Computed values

According to r²SCAN, HfMoSi (space group Pnma) has a direction-averaged coefficient of linear thermal expansion (CLTE) at room temperature of 6.1 ppm/K, a linear thermal expansivity α averaged over the range 300–1000 K of 6.7 ppm/K, a mean linear CTE at room temperature (full QHA) of 6.3 ppm/K, an average Gruneisen parameter at room temperature of 1.58, a thermal pressure slope αV·KT at room temperature of 3.6 MPa/K and a ΔVZP/V_static of 0.33 % of volume.
At the r2SCAN+rVV10 level, PbSnTe₂ (space group R3m) shows a direction-averaged coefficient of linear thermal expansion (CLTE) at room temperature of 11.7 ppm/K, a linear thermal expansivity α averaged over the range 300–1000 K of 11.7 ppm/K, a mean linear CTE at room temperature (full QHA) of 12.5 ppm/K, an average Gruneisen parameter at room temperature of 0.83, a thermal pressure slope αV·KT at room temperature of 0.99 MPa/K and a ΔVZP/V_static of 0.14 % of volume.